DFT results

reaction Rh(CH2CHCHCH2)(Cp)* → Rh(CH2CHCCH2)(Cp)* + H* on Rh(111); rev-vdW-DF2 (remark: this method puts whole depositions too far uphill); reaction energy for separately adsorbed reactants and products -0.63 eV
Y-doped tetragonal (P42/nmc) ZrO$_2$ with Y on 6.25% of cation sites and compensating vacancies on 1.56% of O sites, zero pressure, one Zr$_{30}$Y$_2$O$_{63}$ SQS; DFT-LDA; shortest lattice parameter of the pseudocubic cell 5.045 Å; pseudocubic lattice parameter b$_{pc}$, with a$_{pc}$ ≤ b$_{pc}$ ≤ c$_{pc}$ 5.053 Å; pseudocubic long-axis length 5.095 Å
organosilica glass (SiCOH) with Si:CH3 = 3:1 (model composition Si$_{30}$C$_{10}$O$_{55}$H$_{30}$), one N2 molecule, diffusion bottleneck in a single cell, its center 1.79 Å from the closest atom of the guest-free glass, closest contact d(N–H) = 2.48 Å; r2SCAN+rVV10 (remark: not checked against measurements; the glass is a bond-switching model; what the saddle joins is unconfirmed; the top is approximate, as no saddle converged); permeation energy barrier ΔE$_{perm}$ (top of the easiest pathway through the glass, with the free gas as zero) 0.03 eV; diffusion barrier (highest point on the lowest-barrier path through the glass, relative to the lowest-energy site) 0.25 eV; ZPE-corrected minus uncorrected permeation barrier 0.02 eV
amorphous HfSiO4, reaction Hf-O + H2O → Hf-OH + H-O of one molecule with one Hf-O bond, at one 1.98 Å bond picked as typical, with the attacked Hf bonded to 6 O, and the leaving O to 1 Si and 1 Hf at an angle of 134° to the bond; r2SCAN on r2SCAN+rVV10 geometries (remark: not checked against measurements; a learned potential made the glass; other bonds change too; the search is unsure in glasses with a metal); pre-reactive complex energy relative to the separated reactants (free molecule and empty glass) -1.04 eV
diamond cubic elemental silicon, substitutional Se dopant neighboring Cl in an interstitial position, charge +1, atom: Si with 3 Si at 2.34 to 2.37 Å and 1 Se at 2.45 Å, 2.5 Å from the defect; HSE06 ΔSCF on r2SCAN geometries (remark: such values missed their lab check; one k-point can split like atoms by about 0.3 eV; the frozen core may make Si's shifts 10 to 20% too large); Si 2p XPS chemical shift relative to the defect-free host 0.90 eV
elementary step CHC* → CH* + C* on RuAl(100) with Al termination; RPBE//rev-vdW-DF2; activation energy (E$_a$) relative to the adsorbed reactant state 1.80 eV
Be + Zn system (two neutral atoms in free space), CM-frame energies, classical scattering off the repulsive wall of the lowest electronic state found; scalar-relativistic Hartree-Fock (remark: not checked against measurements); transport cross-section σ$_{tr}$ at E = 100 eV 1.80 Å²; transport cross-section σ$_{tr}$ at E = 300 eV 0.952 Å²; transport cross-section σ$_{tr}$ at E = 1000 eV 0.396 Å²; transport cross-section σ$_{tr}$ at E = 3000 eV 0.156 Å²
gaseous SnO, name: tin monoxide; binary-encounter-Bethe (BEB) theory on Hartree-Fock orbitals with an ωB97M-V threshold (remark: not checked against measurements; its ionization threshold is unsure); electron-impact ionization rate constant (Maxwellian EEDF, T$_e$ = 2 eV) 2.3e-16 m³/s; electron-impact ionization rate constant (Maxwellian EEDF, T$_e$ = 3 eV) 1.7e-15 m³/s; electron-impact ionization rate constant (Maxwellian EEDF, T$_e$ = 5 eV) 1e-14 m³/s; electron-impact ionization rate constant (Maxwellian EEDF, T$_e$ = 10 eV) 4.6e-14 m³/s
reaction ZrO(OH)(g) + e⁻ → Zr(OH)(g) + O⁻(g); CCSD(T)//ωB97X-D3(BJ) (remark: not checked against measurements); 0 K thermochemical limit for the reaction 6.26 eV
(10$\bar{1}$0) LaCl$_3$, reaction La(acac)* + Cl* + Hacac(g) → La(acac)2* + HCl(g) at a top La atom (originally bonded to 8 Cl), A = 1.96 nm² per surface cell; RPBE//r2SCAN+rVV10 (remark: not checked against measurements); ligand-uptake reaction energy 0.41 eV
+2 charge state of the peroxide created when holes self-trap in amorphous 3:1:2 In-Ga-Zn oxide, localized within a few Å of a VBM O site, initially with d(O–Zn) = 1.93, 1.95, 2.12 Å and d(O–In) = 2.22 Å; HSE06 hybrid DFT (remark: a learned potential made the glass; not checked against measurements, and a related check on crystals missed; a single hole may be bound too weakly; one site in one model); correlation energy U including structural relaxation -0.02 eV
zinc-blende SiGe (space group F-43m), Sn on Ge's site next to interstitial H, an ordered alloy, charge -1, C3v symmetry; r2SCAN meta-GGA (remark: the cell may be too small); length of the H–Si bond at the defect center in a supercell of 64 lattice sites with single-k-point sampling 1.584 Å; total spin moment m$_{spin}$ 0 Bohr magnetons
a-HfO$_2$ with an OH site density of 6.7 sites/nm², reaction SiPh(OMe)3 → SiPh(OMe)2* + OMe* (SiPh(OMe)3 = trimethoxy(phenyl)silane), slab cell with a surface area of 1.19 nm²; ωB97M-V//r2SCAN+rVV10 (remark: r2SCAN+rVV10 missed its lab check on barriers; a lower path may exist; a proton moves first, over the path's highest saddle; one patch of a glass that a learned potential made); transition-state energy of a proton's move on adsorption (relative to the separated reactants) -1.05 eV
β-Si$_3$N$_4$(0001) (6.0 NH$_2$ nm⁻², 6.0 NH nm⁻²) covered with 2.7 nm⁻² of adsorbed HF, A = 1.50 nm² per surface cell; r2SCAN+rVV10 (remark: from a provisional projection); initial mean ICOHP of intact Si–N backbonds, surface Si later bonded to 1 added F -8.21 eV; ICOHP_avg,after of retained Si–N back bonds for surface Si coordinated by 1 added F -8.52 eV
bare W(110) surface, reaction AlEt3 → AlEt2* + Et* (AlEt3 = triethylaluminium), 10 Pa gas pressure, 1.13 nm² cell; transition-state theory on r2SCAN+rVV10 (remark: this method missed its lab check on sticking probabilities; a lower path may exist; a lower, reacted state exists; the saddle may be that of another motion); log10(A / s⁻¹) for the reaction from the adsorbed state at 250 °C 12.7; log10[k(250 °C)/s⁻¹] for the adsorbed precursor state reacting 12.4
amorphous Al$_2$O$_3$ capacitor with W(110) electrodes and 6.2 excess O atoms per nm², Al atom (bonded to 3 O at 1.76 to 1.79 Å and 1 W at 2.81 Å; 3.3 Å from the defect's centre; 2.6 Å into the amorphous Al2O3 from the electrode's outer plane) at Cl on O's site (1.8 Å into the amorphous Al2O3 from the electrode's outer plane) in a stack; LAK ΔSCF on r2SCAN geometries (remark: atoms' shifts narrowly missed their lab check; one small model of the interface; the stack has a lower, rebuilt form; includes a wider rearrangement of the stack; atoms move off their sites; the shift's zero is unsure by a few tenths of an eV; the frozen core made Al's shifts 12% off in test molecules); shift in the aluminum 2p core-electron binding energy from its mean between 3 and 5.5 Å from the metal in defect-free amorphous Al$_2$O$_3$ -2.06 eV
ZnInGaO4 (space group R3m), La on Zn's site, with the pure elements as reservoirs; r2SCAN with HSE06 band edges (remark: not checked against measurements); defect formation enthalpy with the Fermi energy at midgap -4.47 eV; defect charge state q (E$_F$ at midgap) 1 e
Ti substituting for Ni at the Σ3 (112)[1$\bar{1}$0] symmetric tilt grain boundary in CsCl-type NiAl, 4.98 solute atoms/nm²; LAK + Landauer transport (remark: the same calculation in r2SCAN missed its lab check on pure metals' clean boundaries; may not be converged); solute-induced increase in specific grain boundary resistance 1.09 fΩ m²; area-specific resistance 1.40 fΩ m²; mean electron reflection probability 59.4 %; specific Landauer conductance (per unit area) 0.4249 ×10¹⁵ S/m²
amorphous Si4O5N2, reaction Si-O + HF → Si-F + H-O of one molecule with one Si-O bond, at one 1.64 Å bond picked for a low transition state, with the attacked Si bonded to 3 O and 1 N, and the leaving O to 2 Si at an angle of 94° to the bond; PBE0-D3(BJ) on r2SCAN+rVV10 geometries (remark: barely checked against measurements; a learned potential made the glass; probably about 0.2 eV too low, to judge by coupled cluster on molecules); energy of the transition state with respect to the separated reactants (free molecule and glass) 0.25 eV; barrier height from the molecule's lowest-energy configuration adjacent to the bond 0.71 eV
gaseous CrOBr3⁻, triplet, anion of: tribromooxochromium; ωB97X-D3(BJ); interatomic distance d(Cr-O) 1.537 Å; chromium–bromine distance (centre to ligand) 2.370 Å; ∠Br–Cr–Br 106 degrees; bromine–chromium–oxygen angle 112 degrees
an isolated pair of neutral Na and S atoms, lowest electronic state found, relative to the separate atoms; scalar-relativistic PBE0 (remark: not checked against measurements); two-body interaction energy at 0.125 Å separation 9073.1 eV; two-body interaction energy at 0.15 Å separation 6688.3 eV; two-body interaction energy at 0.2 Å separation 3938.1 eV; two-body interaction energy at 0.25 Å separation 2476.6 eV; two-body interaction energy at 0.3 Å separation 1647.2 eV; two-body interaction energy at 0.35 Å separation 1154.7 eV
CH$_2$NH$_2$ adsorbed on the Ru(10$\bar{1}$5) surface; optB88-vdW//rev-vdW-DF2 (remark: the same calculation in rev-vdW-DF2 missed its lab check); reaction energy to form it from the gases CH$_4$, NH$_3$ and H$_2$ -0.29 eV
In-Zn-O in the amorphous phase (In:Zn at. ratio 1:1), O atom (bonded to 4 In; 2.57 Å from the defect) at an O vacancy holding one H (charge +1; as H on metal; the missing O was bonded to 3 In and 1 Zn; nearest metals Zn at 2.0 Å, In at 2.2 Å, In at 2.2 Å, In at 2.7 Å and Zn at 3.3 Å); r2SCAN meta-GGA (remark: not checked against measurements; a learned potential made the glass; without the cell's charged background, about 0.2 eV higher per unit of positive charge; with the core hole its sign may differ); initial-state O 1s core-level binding energy shift relative to the O average in the defect-free film 0.60 eV; defect-induced initial-state shift in the O 1s binding energy of the same atom 0.26 eV
pristine Mo(110), surface Mo atom (bonded to 10 Mo, and to 2 Cl and W of the adsorbate; 0.3 Å above the adsorbate-free surface's top heavy atom; one of 2 alike) beside reacted WCl5 (split into ClW (on Mo) and 4 × Cl (on Mo)), coverage 0.89 × 10¹⁴ cm⁻²; r2SCAN on r2SCAN+rVV10 geometries (remark: other products may be lower); Bader charge on Mo in the ground state 0.38 e; Bader charge on Mo in the core-hole state, including the charge of the hole -0.07 e